Simulation summary

With r2SCAN shifted to the HSE06 gap, we obtain for Cd2AuPuO6 (C2/m) a n_∞ of 2.10, an electronic contribution to the dielectric constant of 4.41, a RI at 589 nm of 2.16, a birefringence in the long-wavelength limit of 0.323, a birefringence (λ = 589 nm) of 0.345 and an Abbe no. of 23.
With DFT-r2SCAN, we obtain for Pd8Pt (I4/mmm, No. 139) a Pd–Pd nearest-neighbor distance of 2.76 Å and a shortest Pd–Pt distance of 2.76 Å.
With DFT-r2SCAN, we obtain for Pd3Ag2Al (Cmmm, No. 65) an interband contribution to ε_2 at 3 eV of 8.6 and an interband contribution to ε_2 at 5 eV of 4.9.
Calculations on Pt7Sb (Fm-3m, No. 225) with DFT-r2SCAN yield a real relative permittivity (n² − k²) at 633 nm of -3.2 and an imaginary part of the dielectric function at 633 nm of 23.
With DFT-r2SCAN, we obtain for Ba4Zn6F19 (I23, No. 197) an unscreened Drude ħω_p of 1.95 eV, an energy of the lowest-lying plasmon of 1.27 eV, a threshold photon energy ħω_ib for interband absorption of 8.14 eV, a transparency window width above the plasmon energy of 6.87 eV, a solar-weighted absorptance of an optically thick sample of 81 % and a daylight transmission at 10 nm thickness of 98 %.
Calculations on Li2BaSb2 (I4/mmm, No. 139) with r2SCAN+rVV10 yield a convex hull distance ΔE_hull of 0.0 meV/atom, an E_coh of 3.16 eV atom⁻¹, a volumetric mass density of 4.89 g/cc and a formation enthalpy with spin-orbit coupling of -0.954 eV atom⁻¹.
Calculations on CsPa2Cl8 (P-1, No. 2) with r2SCAN+rVV10 yield an average atomic basin volume of cesium from Bader analysis of 38.1 Å3, an average atomic basin volume of protactinium from Bader analysis of 20.4 Å3 and an average atomic basin volume of chlorine from Bader analysis of 31.8 Å3.
With r2SCAN+rVV10, we obtain for LaYNBr3 (C2/m) an average Bader charge of La of 1.95 e, an average Bader charge of Y of 2.00 e, an average Bader charge of N of -1.79 e and an average Bader charge of Br of -0.72 e.
With DFT-r2SCAN, we obtain for Co2GaGe2 (P-3m1, No. 164) an electronic density of states at the Fermi level N(E_F) of 0.30 per eV per atom.
With r2SCAN+rVV10, we obtain for MgSb (Pbca, No. 61) a magnitude of e²qQ/h at the Sb site of 543 MHz and a highest zero-field quadrupole resonance frequency of the Sb nuclei of 163 MHz.
Calculations on Ca3AuZn (C2/m, No. 12) with DFT-r2SCAN yield an unscreened Drude ħω_p of 3.38 eV, a lowest principal unscreened plasma frequency of 3.18 eV, an energy of the lowest-lying plasmon of 4.07 eV, a transparency window width above the plasmon energy of 0.00 eV, a −Re(ε)/Im(ε) at a wavelength of 633 nm of 1.4 and a solar-weighted absorptance of an optically thick sample of 29 %.
With DFT-r2SCAN, we obtain for AcGaZrO5 (C2/c, No. 15) a principal EFG component V_zz at the Ga site of 3.12 ×10²¹ V/m², a Ga quadrupolar asymmetry parameter η_Q of 0.23, a magnitude of e²qQ/h at the Ga site of 12.9 MHz, a highest zero-field quadrupole resonance frequency of the Ga nuclei of 6.50 MHz, a principal EFG component V_zz at the Ac site of 59.8 ×10²¹ V/m² and an Ac quadrupolar asymmetry parameter η_Q of 0.23.
With r2SCAN+U, we obtain for BiCoRuO6 (P312, No. 149) an average Bader charge of Bi of 2.22 e, an average Bader charge of Co of 1.56 e, an average Bader charge of Ru of 2.16 e and an average Bader charge of O of -0.99 e.
With DFT-r2SCAN, we obtain for Ca13Ga14 (C2/m, No. 12) an electronic density of states at the Fermi level N(E_F) of 0.40 per eV per atom.
With DFT-r2SCAN, we obtain for Co5ZnAl2B2 (P4/mbm, No. 127) a volumetric mass density of 7.23 g/cc.
With DFT-r2SCAN, we obtain for RhAuZn2 (P4/mmm, No. 123) (remark: elastically unstable) an elastic tensor component C11 of 174 GPa, an elastic tensor component C12 of 180 GPa, an elastic tensor component C13 of 127 GPa, an elastic tensor component C33 of 252 GPa, an elastic tensor component C44 of 69.8 GPa and an elastic tensor component C66 of 87.8 GPa.
With r2SCAN+U, we obtain for MgMn2Fe2(PO4)4 (Pm, No. 6) a valence-band separation E_v1 − E_v2 within the VBM spin channel of 0.58 eV.
With DFT-r2SCAN, we obtain for Ti4AlCO2 (P6_3/mmc, No. 194) an average atomic basin volume of titanium from Bader analysis of 9.7 Å3, an average atomic basin volume of aluminum from Bader analysis of 19.7 Å3, an average atomic basin volume of carbon from Bader analysis of 11.7 Å3 and an average atomic basin volume of oxygen from Bader analysis of 10.8 Å3.
With GW (G0W0 from r2SCAN), we obtain for Ca3AlN3 (P2_1/c, No. 14) a calculated direct gap E_g^dir of 4.06 eV, a quasiparticle weight at the valence band maximum of 0.75 and a quasi-particle pole strength at the conduction band bottom of 0.81.
Calculations on Fe4Pt5Zn (P4/mmm, No. 123) with DFT-r2SCAN yield an unscreened plasma frequency of 6.47 eV, a square root of the mean-square Fermi velocity of 6.36 ×10⁵ m/s, a resistivity–mean free path product (ρλ) of 8.98 ×10⁻¹⁶ Ω m², a smallest intraband plasma frequency of 6.05 eV, a maximum plasma frequency of 6.67 eV and a resistivity × MFP along the best axis of 7.86 ×10⁻¹⁶ Ω m².
With DFT-r2SCAN, we obtain for ZrCu3Si2 (C2/m, No. 12) an unscreened plasma frequency of 3.86 eV, a square root of the mean-square Fermi velocity of 5.64 ×10⁵ m/s, a resistivity–mean free path product (ρλ) of 19.5 ×10⁻¹⁶ Ω m², a smallest intraband plasma frequency of 3.53 eV, a maximum plasma frequency of 4.14 eV and a resistivity × MFP along the best axis of 17.2 ×10⁻¹⁶ Ω m².
Calculations on Ac3RhSe2 (Immm, No. 71) with r2SCAN+rVV10 yield a volume per atom of 31 Å³/atom.
With DFT-HSE06, we obtain for SrBi2ScO6 (R3) a highest O on-site moment magnitude within atom-centered spheres of 0.16 μB and a highest Bi on-site moment magnitude within atom-centered spheres of 0.12 μB.
Calculations on PbIrF7 (P-1, No. 2) with r2SCAN+rVV10 yield an average atomic basin volume of lead from Bader analysis of 20.7 Å3, an average atomic basin volume of iridium from Bader analysis of 10.6 Å3 and an average atomic basin volume of fluorine from Bader analysis of 12.6 Å3.
With DFT-r2SCAN, we obtain for LiPbVO5 (C2/c, No. 15) an electron effective mass m* of 1.10 m0.
With DFT-HSE06, we obtain for CuNiO2 (P6_3/mmc, No. 194) a highest Ni on-site moment magnitude within atom-centered spheres of 1.37 μB and a highest Cu on-site moment magnitude within atom-centered spheres of 0.29 μB.
Calculations on 121Sb Mössbauer spectroscopy of SrSb2O4 (C2/m, No. 12) with r2SCAN+rVV10 yield a mean isomer shift δ with respect to InSb of -2.34 mm/s.
With r2SCAN+rVV10, we obtain for CaZr4Se8 (R-3m, No. 166) an average Bader charge of Ca of 1.48 e, an average Bader charge of Zr of 1.93 e and an average Bader charge of Se of -1.15 e.
With DFT-r2SCAN, we obtain for La3NiPt3 (Imm2, No. 44) an interband contribution to ε_2 at 3 eV of 15 and an interband contribution to ε_2 at 5 eV of 7.9.
With DFT-r2SCAN, we obtain for Li2Pd(IO3)6 (P3, No. 143) a calculated direct gap E_g^dir of 1.84 eV and a calculated electronic band gap E_g with SOC included of 1.80 eV.
Calculations on ScMg3Ir8 (P3m1, No. 156) with DFT-r2SCAN yield an unscreened Drude ħω_p of 4.01 eV, a lowest principal unscreened plasma frequency of 3.41 eV, an energy of the lowest-lying plasmon of 16.35 eV, a −Re(ε)/Im(ε) at a wavelength of 633 nm of 0.07, a solar-weighted absorptance of an optically thick sample of 36 % and a daylight transmission at 10 nm thickness of 14 %.
With DFT-r2SCAN, we obtain for ordered CaMg0.5Zn1.5Au2 (P-4m2, No. 115) a real relative permittivity (n² − k²) at 633 nm of -15 and an imaginary part of the dielectric function at 633 nm of 9.1.